Simulation summary

According to PBEsol, Li_Ni in NiO (Fm-3m) (25% Li-doped) (remark: not the ground state) has a mean distance from the doped site to its 6 nearest neighbours of 2.008 Å.